Computed values

ordered CdS0.5Te0.5 (#26)
functional: HSE06 hybrid DFT
lattice constant a: 4.402 Å
lattice constant b: 7.610 Å
lattice constant c: 7.187 Å
density: 5.304 g/cm³
mean distance to the nearest neighbour: 2.630 Å
shortest distance between two atoms: 2.560 Å

Ca3V2O8 (calcium orthovanadate) (#12), tin dopant on a calcium site (site 2 of 2), substituted fraction x = 1/12
functional: r2SCAN meta-GGA
calculated widest gap near the Fermi level: 3.069 eV
calculated gap between filled and empty levels: 3.069 eV
measured: undoped Ca3V2O8 (R3c): optical gap 3.5 eV (fundamental absorption boundary, optical absorption)

AgNiPt2 (#166), (11-20) facet, 8.2 Å thick layer
functional: HSE06 hybrid DFT
magnetic moment: 0.51 μB per atom

PbHfO3 (lead hafnate) (#12), (110) facet, 7.5 Å thick layer
functional: r²SCAN+rVV10
remark: doubtful: it includes the strain energy of another functional's geometry
surface energy: 0.76 J/m²

AlGa2Co3 (#123), neutral interstitial oxygen atom, 24-site supercell, all Δμ = 0 relative to the elemental phases
functional: DFT (PBEsol)
formation energy: 0.18 eV

Fe5Si (P-3m1), (10-10) surface, 6.8 Å film
functional: EV93
work function: 3.71 eV

VN (vanadium nitride) (#109), (110) facet, 5.6 Å thick layer
functional: SevenNet-0 (machine-learned potential)
surface energy: 2.25 J/m²

ordered Ge0.5SiSn0.5C (#186), neutral tin-on-silicon antisite (3-fold site), 36-site supercell, all Δμ = 0 relative to the elemental phases
functional: DFT-LDA
remark: doubtful: it includes the strain energy of another functional's geometry
formation energy: -0.29 eV

Pt3ZrSe5Te3 (#156)
functional: HSE06 hybrid DFT
density of states within about 0.4 eV of the Fermi level: 0.254 states/eV per atom

TaW2VS8 (#156)
functional: PBEsol+DMFT
largest lasting moment of a d shell in the paramagnet: 0.564 μB
largest instantaneous moment of a d shell: 1.842 μB

Ta7Mo (Pmmm), neutral Ta vacancy (site 4 of 5), 32-atom cell, Mo-rich
functional: r²SCAN+D3(BJ)-ATM
formation energy: 3.80 eV

MnMg2IBr5 (#8)
functional: evGW0@r²SCAN
calculated band gap: 5.56 eV

SnAgSb (#216), (110) facet, 7.1 Å thick layer
functional: LAK
ionization energy: 4.28 eV

ThOI2 (#160)
functional: MACE-MPA-0+D3(BJ) (machine-learned potential)
volume: 28.4 Å³ per atom

Zr2N (#164), (10-10) facet, 14.1 Å thick layer
functional: HSE06 hybrid DFT
calculated band gap: 0.00 eV

In2V3HfC2 (#156), titanium dopant on a vanadium site (site 3 of 3), substituted fraction x = 1/12
functional: DFT (PBEsol)
substitution energy: -0.78 eV

Cu3RhZr4 (#166), neutral zirconium monovacancy (14-fold site), 32-site supercell, all Δμ = 0 relative to the elemental phases
functional: DFT (PBEsol)
remark: doubtful: this method may have relaxed the cell to another structure than the given one
formation energy: 2.20 eV

ZnRh2Ba (#160), (11-20) facet, 4.4 Å thick layer
functional: r2SCAN meta-GGA
remark: doubtful
work function: 3.70 eV

W4VNb5 (#123), (101) facet, 9.4 Å thick layer
functional: DFT (PBEsol)
work function: 3.94 eV

PdV (#129)
functional: DFT (PBEsol)
volume: 13.8 Å³ per atom

Ga2AuRh4Mn (#123), mercury dopant on a gallium site (next to 4 Au and 8 Rh), substituted fraction x = 1/8
functional: r2SCAN meta-GGA
remark: doubtful: it includes the strain energy of another functional's geometry
substitution energy: 1.63 eV

WRu5Al4 (P4/mmm), (110) surface, 8.4 Å film
functional: DFT (PBEsol)
density of states within about 0.2 eV of the Fermi level: 0.848 states/eV per atom

ordered Mo2.5W0.5FeS4 (#1)
functional: HSE06 hybrid DFT
remark: doubtful: the cells may be in different spin or electronic states, so their differences needn't come from the stated change
largest spin moment on one atom: 3.575 μB

GdCrO4 (gadolinium chromate(V)), film, in (110) orientation,, around 10 angstroms thick, outermost oxygen swapped out for sulfur
functional: HSE06 hybrid DFT
magnetic moment: 1.33 μB per atom

NpY3H8 (#221)
functional: DFT-LDA
remark: not the ground state
formation energy: -0.66 eV per atom

SnC7 (#215)
functional: vdW-DF-cx
bulk modulus: 271 GPa

Pd3MgO6 (#65), neutral oxygen monovacancy (3-fold site), 40-site supercell, all Δμ = 0 relative to the elemental phases
functional: DFT (PBEsol)
formation energy: 2.03 eV

NbTaC (#156), (11-20) facet, 7.8 Å thick layer
functional: MS-B86bl
work function: 3.26 eV

Pb3CdTe4 (R-3m), (11-20) surface, 11.2 Å film
functional: DFT (PBEsol)
ionization energy: 4.71 eV

Cd4Pd2Y3 (#12)
functional: r2SCAN meta-GGA
lattice constant a: 13.64 Å
lattice constant b: 3.994 Å
lattice constant c: 9.257 Å
density: 7.493 g/cm³
mean distance to the nearest neighbour: 2.851 Å
β of the conventional cell: 125.3 °

Cd2Au6Mn (#12)
functional: DFT-LDA
remark: not the ground state
magnetic moment: 0.46 μB per atom

Ruddlesden-Popper Cd2Rb3Cl7, (100) facet, 7.8 Å thick layer
functional: DFT (PBEsol)
ionization energy: 6.02 eV